| Compound | Space group | Case | Theory | Remark | Result | experimental value |
|---|---|---|---|---|---|---|
| In5GaN5Sb | P3m1 | - | GGA-PBEsol | - | density of electronic states g(E) within roughly 0.4 eV on either side of the Fermi level 0.145 states/eV per atom | - |
| hafnium platinum silicide Hf₃Pt₂Si₃ | Cmcm | - | GGA-PBE | - | density of electronic states g(E) within roughly 0.4 eV on either side of the Fermi level 0.404 states/eV per atom | - |
| Mn4ZnO8 | C2/m | - | revPBE | doubtful | density of electronic states g(E) within roughly 0.4 eV on either side of the Fermi level 0.320 states/eV per atom; electron spin polarization in an energy window around EF 44.25 % | - |
| Fe3Pt3Pd2Ni4 | Pmm2 | +3.38% shear strain between [010] and [100] | GGA-PBE | - | density of electronic states g(E) within roughly 0.4 eV on either side of the Fermi level 0.970 states/eV per atom; electron spin polarization in an energy window around EF -51.89 %; largest single-site spin moment (m_max) 3.156 Bohr magnetons; strain energy per atom 5.268 meV per atom; shear stress τ 3.748 GPa | - |
| magnesium copper oxide MgCu₂O₃ | P4mm | pressurized to 6 GPa | LDA | doubtful | density of electronic states g(E) within roughly 0.4 eV on either side of the Fermi level 0.334 states/eV per atom | - |
| TaNbTiN3 | P-62c | - | GGA-PBE | - | density of electronic states g(E) within roughly 0.4 eV on either side of the Fermi level 0.256 states/eV per atom | - |
| intermetallic V₃PdHg₈ | P4/mmm | in the V₃PdZn₈ lattice | GGA-PBEsol | doubtful: the average over energy may be far from the value at the Fermi level itself, and can even change the other way | density of electronic states g(E) within roughly 0.4 eV on either side of the Fermi level 0.720 states/eV per atom | - |
| indium silver oxide InAgO | Cmme | - | GGA-PBEsol | - | density of electronic states g(E) within roughly 0.4 eV on either side of the Fermi level 0.125 states/eV per atom | - |
| intermetallic CrFe₂Co₂Ni₇ | P4̄m2 | - | GGA-PBEsol | - | density of electronic states g(E) within roughly 0.4 eV on either side of the Fermi level 1.016 states/eV per atom; electron spin polarization in an energy window around EF -15.38 %; largest single-site spin moment (m_max) 2.827 Bohr magnetons | - |
| nickel oxide NiO | Cmce | in the SnO lattice | rVV10 | - | density of electronic states g(E) within roughly 0.4 eV on either side of the Fermi level 0.634 states/eV per atom; electron spin polarization in an energy window around EF -65.35 %; largest single-site spin moment (m_max) 1.423 Bohr magnetons | unstrained NiO (rock salt, Fm-3m): ordered moment = 2 μB (for Ni) |
| intermetallic CuFeNi₆ | Cmmm | - | GGA-PBEsol | - | density of electronic states g(E) within roughly 0.4 eV on either side of the Fermi level 1.019 states/eV per atom; electron spin polarization in an energy window around EF -50.00 %; largest single-site spin moment (m_max) 2.717 Bohr magnetons | - |
| Mn2CoNi | Pmmm | -1.5% biaxial strain in the (001) plane | GGA-PBEsol | - | density of electronic states g(E) within roughly 0.4 eV on either side of the Fermi level 1.254 states/eV per atom; largest single-site spin moment (m_max) 2.045 Bohr magnetons; average in-plane stress (tensile positive) -7.399 GPa | - |